Computed values

- cobalt silicide (CoSi) (P213), (110) cleavage, B20 structure: r²SCAN (remark: this method missed its lab check; r2SCAN probably overstates the clean faces' magnetism; leaves out plastic flow and lattice trapping) minimum Griffith mode-I fracture toughness over crack-front directions 1.23 MPa m^0.5, Griffith K_Ic for the toughest crack-front direction 1.24 MPa m^0.5
- hafnium carbide (HfC) (Fm-3m), (100) cleavage: r²SCAN (remark: this method missed its lab check; leaves out plastic flow and lattice trapping) minimum Griffith mode-I fracture toughness over crack-front directions 1.35 MPa m^0.5, Griffith K_Ic for the toughest crack-front direction 1.36 MPa m^0.5
- hafnium selenide (HfSe2) (P-3m1), (0001) cleavage, 1T polytype: r2SCAN+rVV10 (remark: this method missed its lab check; leaves out plastic flow and lattice trapping) mode I Griffith fracture toughness 0.104 MPa m^0.5
- titanium silicide (TiSi) (Pnma), (010) cleavage, FeB-type structure, axes b < c < a: r²SCAN (remark: this method missed its lab check; leaves out plastic flow and lattice trapping) minimum Griffith mode-I fracture toughness over crack-front directions 1.03 MPa m^0.5, Griffith K_Ic for the toughest crack-front direction 1.06 MPa m^0.5
- lead selenide (PbSe) (Fm-3m), (110) cleavage: r²SCAN (remark: this method missed its lab check; leaves out plastic flow and lattice trapping) minimum Griffith mode-I fracture toughness over crack-front directions 0.213 MPa m^0.5, Griffith K_Ic for the toughest crack-front direction 0.235 MPa m^0.5
- intermetallic AuSn (P63/mmc), (0001) cleavage, NiAs-type structure: r²SCAN (remark: this method missed its lab check; the clean faces are a reconstruction, which may need heat to form; leaves out plastic flow and lattice trapping) minimum Griffith mode-I fracture toughness over crack-front directions 0.353 MPa m^0.5, Griffith K_Ic for the toughest crack-front direction 0.354 MPa m^0.5